First-principles data

Task: estimate the transition-state theory on optB88-vdW//r2SCAN+rVV10 result for tricarbonyl(trimethylenemethane)ruthenium adsorbed on a full inhibitor layer of trichloro(propyl)silane (bound by Si(nPr)Cl3 → SiC3H7Cl2* + Cl*; 2.0 per nm²), less one molecule per cell, on clean Cu(111) surface (1.48 nm² supercell) (remark: not checked against measurements; with estimated vibrations).
Answer: log10(k_des/s⁻¹) for molecular desorption at 150 °C 10.4, log10(k_des/s⁻¹) for molecular desorption at 250 °C 11.9 and log10(k_des/s⁻¹) for molecular desorption at 350 °C 12.8

Q: What does transition-state theory on r2SCAN+rVV10 give for MoCl5 adsorbed on a full inhibitor layer of CF3C2H4SH (bound by CF3C2H4SH → C3H4SF3* + ½ H2; 6.1 per nm²), less one molecule per cell, on clean W(110) surface (1.48 nm² supercell) (remark: not checked against measurements; it binds more strongly between the inhibitors; the reference layer relaxed to a lower form; with estimated vibrations)?
A: The log10(k_des/s⁻¹) for molecular desorption at 250 °C is 12.7.

Task: estimate the transition-state theory on HSE06-D3(BJ)//r2SCAN+rVV10 result for trichloro(cyclopentadienyl)hafnium adsorbed on a full inhibitor layer of acetylacetone (enol) (bound by Hacac + OH* → C5H7O2* + H2O; 3.3 per nm²) on amorphous HfO2 with 6.7 OH per nm² (1.19 nm² cell) (remark: not checked against measurements; one patch of a glass that a learned potential made; with estimated vibrations).
Answer: log10(k_des/s⁻¹) for molecular desorption at 150 °C 10.6, log10(k_des/s⁻¹) for molecular desorption at 250 °C 12.0 and log10(k_des/s⁻¹) for molecular desorption at 350 °C 12.9

Task: estimate the transition-state theory on r2SCAN+rVV10 result for MoCl5 adsorbed on a full inhibitor layer of CF3C2H4SH (bound by CF3C2H4SH → C3H4SF3* + ½ H2; 5.6 per nm²), less one molecule per cell, on TiN(100) (clean surface) (1.78 nm² supercell) (remark: not checked against measurements; its electronic state is in doubt; with estimated vibrations).
Answer: log10(k_des/s⁻¹) for molecular desorption at 250 °C 12.5

Q: What does transition-state theory on ωB97M-V//r2SCAN+rVV10 give for Mo(CO)6 adsorbed on OCH3-terminated α-cristobalite SiO2(101) (4.9 OCH3/nm²) (1.63 nm² supercell) (remark: not checked against measurements; a lower, reacted state exists)?
A: The log10(k_des/s⁻¹) for molecular desorption at 150 °C is 11.7 and the log10(k_des/s⁻¹) for molecular desorption at 250 °C is 12.7.

Task: estimate the transition-state theory on rev-vdW-DF2//r2SCAN+rVV10 result for (cyclopentadienyl)tris(dimethylamido)hafnium adsorbed on a full inhibitor layer of (dimethylamino)trimethylsilane (bound by SiMe3(NMe2) → SiC5H14N* + ½ H2; 1.9 per nm²) on clean Ru(0001) surface (1.57 nm² supercell) (remark: not checked against measurements; with estimated vibrations).
Answer: log10(k_des/s⁻¹) for molecular desorption at 150 °C 12.7

Q: What does transition-state theory on ωB97M-V//r2SCAN+rVV10 give for tetrakis(dimethylamido)hafnium adsorbed on a full inhibitor layer of (dimethylamino)trimethylsilane (bound by SiMe3(NMe2) + H* → SiC3H9* + C2H7N; 3.4 per nm²) on (2×1)-reconstructed Si(100) with each dimer capped by one OH and one H (OH groups all on the same side of the row) (1.18 nm² supercell) (remark: not checked against measurements; with estimated vibrations)?
A: The log10(k_des/s⁻¹) for molecular desorption at 150 °C is 12.5.

Task: estimate the transition-state theory on optB88-vdW//r2SCAN+rVV10 result for H2 adsorbed on Cu2O(100) with 5.6 bridging OH per nm² (a model of copper's native oxide), carrying the product of Mo(C6H6)2 → C12H11Mo* + H* (by C-H scission) (1.43 nm² supercell) (remark: not checked against measurements; the precursor's own reaction is doubtful).
Answer: log10(k_des/s⁻¹) for molecular desorption at 150 °C 12.8, log10(k_des/s⁻¹) for molecular desorption at 250 °C 12.9, log10(k_des/s⁻¹) for molecular desorption at 350 °C 12.9 and log10(k_des/s⁻¹) for molecular desorption at 450 °C 12.9